When Ge<sub>3</sub>Si<sub>7</sub> (space group Cm) (sheared by +4.5% between the [001] and [010] axes) is calculated with SevenNet-0 (machine-learned potential), the strain energy per atom is 4.735 meV/atom and the σ<sub>shear</sub> is 1.573 GPa.
We ran SevenNet-0 (machine-learned potential) on Zn<sub>3</sub>Mg<sub>5</sub>O<sub>8</sub> (space group R3m) (+1% equibiaxial strain in (0001), other strain components zero) and found that its strain energy per atom is 2.279 meV/atom and its ⟨σ<sub>∥</sub>⟩ (tension positive) is 3.625 GPa.
When Sc2In2AlGaN6 (space group Pm, #6) (-1% isotropic strain within the (010) plane) is calculated with GGA-PBE, the strain energy per atom is 3.063 meV/atom and the ⟨σ<sub>∥</sub>⟩ (tension positive) is -4.247 GPa.
When WFeN<sub>2</sub> (space group P-6m2) (sheared by +2.25% between the [11-20] and [0001] axes) is calculated with SevenNet-l3i5 (machine-learned potential), the strain energy per atom is 0.481 meV/atom and the σ<sub>shear</sub> is 0.659 GPa.
When Mn<sub>3</sub>CrGe<sub>4</sub> (space group R3) (uniaxial [0001] strain of -3.6%) is calculated with PET-OMat-S (machine-learned potential), the strain energy per atom is 12.00 meV/atom and the uniaxial stress σ (positive in tension) is -7.503 GPa.
When fluorite CdF<sub>2</sub> (space group Fm-3m) (-4.5% [110] uniaxial strain, lateral dimensions fixed) is calculated with PET-OMat-S (machine-learned potential), the strain energy per atom is 11.98 meV/atom and the uniaxial stress σ (positive in tension) is -6.630 GPa.
We ran PET-OMAD-S (machine-learned potential) on YNiC2 (space group Amm2) (-2% biaxial strain in the (001) plane) and found that its strain energy per atom is 8.205 meV/atom and its ⟨σ<sub>∥</sub>⟩ (tension positive) is -5.631 GPa.
When V<sub>2</sub>Zr<sub>4</sub>HfN<sub>7</sub> (space group Cm) (biaxially strained by -2% in the (001) plane) is calculated with PET-MAD-S 1.6 (machine-learned potential), the strain energy per atom is 13.00 meV/atom and the ⟨σ<sub>∥</sub>⟩ (tension positive) is -9.347 GPa.
We ran MACE-MPA-0 (machine-learned potential) on NbWMo2Ge8 (space group Pmmm) (+2% uniaxial strain along [100], other dimensions held) and found that its strain energy per atom is 5.032 meV/atom and its uniaxial stress σ (positive in tension) is 4.967 GPa.
When a 2D sheet of Ti<sub>2</sub>HfSe<sub>6</sub> (uniaxial ΔL/L<sub>0</sub> = +2.4% along the in-plane direction orthogonal to a shortest lattice vector) is calculated with GGA-PBE, the strain energy per atom is 3.209 meV/atom and the uniaxial stress (tension positive) is 1.288 N/m.
When AlGaB<sub>2</sub>N<sub>4</sub> (space group Cm) (biaxially strained by -2.4% in the (001) plane) is calculated with PET-OMAD-S+D3(BJ) (machine-learned potential), the strain energy per atom is 16.46 meV/atom and the ⟨σ<sub>∥</sub>⟩ (tension positive) is -14.08 GPa.
We ran MACE-MPA-0 (machine-learned potential) on GeSi<sub>5</sub> (space group C2/m) (uniaxial [010] strain of -3%) and found that its strain energy per atom is 7.862 meV/atom and its uniaxial stress σ (positive in tension) is -3.948 GPa.
We ran r²SCAN on hexagonal GaN (biaxially strained by +1.5% in the (0001) plane) and found that its strain energy per atom is 7.207 meV/atom and its ⟨σ<sub>∥</sub>⟩ (tension positive) is 6.581 GPa.
We ran PET-OMAD-S (machine-learned potential) on L10 ZnNi (space group P4/mmm) (biaxially strained by -1.6% in the (001) plane) and found that its strain energy per atom is 2.694 meV/atom and its ⟨σ<sub>∥</sub>⟩ (tension positive) is -2.087 GPa.
When NbTaP<sub>2</sub> (space group Imm2) (biaxially strained by +1% in the (001) plane) is calculated with GGA-PBEsol, the strain energy per atom is 3.624 meV/atom and the ⟨σ<sub>∥</sub>⟩ (tension positive) is 3.910 GPa.
When WMoTe4 (space group P-3m1) (+2% uniaxial strain along [0001], other dimensions held) is calculated with rev-vdW-DF2, the strain energy per atom is 1.169 meV/atom and the uniaxial stress σ (positive in tension) is 0.780 GPa.